{"compound": "Ag₂Ga₃Al₄", "space_group": "C2/m", "method": "DFT-r2SCAN", "minimum gallium–aluminum bond distance d_min [Å]": 2.78, "minimum silver–aluminum bond distance d_min [Å]": 2.82}
{"compound": "Rh₂CrIn", "space_group": "I4/mmm", "method": "DFT-r2SCAN", "minimum rhodium–chromium bond distance d_min [Å]": 2.71, "minimum rhodium–indium bond distance d_min [Å]": 2.71}
{"compound": "Ti₁₂Al₃Sn", "space_group": "Pmmm", "method": "DFT-r2SCAN", "dNN(Ti–Ti) [Å]": 2.55, "minimum titanium–aluminum bond distance d_min [Å]": 2.84, "minimum titanium–tin bond distance d_min [Å]": 2.91}
{"compound": "CePa2Pu3N6", "space_group": "C2/m", "method": "DFT-r2SCAN", "minimum protactinium–nitrogen bond distance d_min [Å]": 2.39, "minimum cerium–nitrogen bond distance d_min [Å]": 2.50, "minimum plutonium–nitrogen bond distance d_min [Å]": 2.50}
{"compound": "BaMgBiI", "space_group": "R3̄m", "method": "r²SCAN+rVV10", "minimum magnesium–bismuth bond distance d_min [Å]": 2.95, "minimum barium–iodine bond distance d_min [Å]": 3.41}
{"compound": "Ta5VMo6", "space_group": "Immm", "method": "DFT-r2SCAN", "minimum vanadium–molybdenum bond distance d_min [Å]": 2.73, "minimum tantalum–molybdenum bond distance d_min [Å]": 2.74}
{"compound": "TlCeVCl6", "space_group": "P-31c", "method": "r²SCAN+U+rVV10", "minimum vanadium–chlorine bond distance d_min [Å]": 2.50, "minimum cerium–chlorine bond distance d_min [Å]": 2.76, "minimum thallium–chlorine bond distance d_min [Å]": 3.14}
{"compound": "CsLiBeCl4", "space_group": "P21/m", "method": "r²SCAN+rVV10", "minimum beryllium–chlorine bond distance d_min [Å]": 1.99, "minimum lithium–chlorine bond distance d_min [Å]": 2.35, "minimum cesium–chlorine bond distance d_min [Å]": 3.39}
{"compound": "Cr₆Rh₅Ir", "space_group": "Immm", "method": "DFT-r2SCAN", "minimum chromium–iridium bond distance d_min [Å]": 2.66, "minimum chromium–rhodium bond distance d_min [Å]": 2.66}
{"compound": "Ca5(AsO4)3F", "space_group": "P-1", "method": "DFT-r2SCAN", "minimum arsenic–oxygen bond distance d_min [Å]": 1.68, "minimum calcium–fluorine bond distance d_min [Å]": 2.30, "minimum calcium–oxygen bond distance d_min [Å]": 2.30}
{"compound": "Sr₆Ge₂ON", "space_group": "Fm3̄m", "method": "r²SCAN+rVV10", "minimum strontium–nitrogen bond distance d_min [Å]": 2.52, "minimum strontium–oxygen bond distance d_min [Å]": 2.55, "minimum strontium–germanium bond distance d_min [Å]": 3.59}
{"compound": "YScGe", "space_group": "P-62m", "method": "DFT-r2SCAN", "minimum scandium–germanium bond distance d_min [Å]": 2.81, "minimum yttrium–germanium bond distance d_min [Å]": 3.10}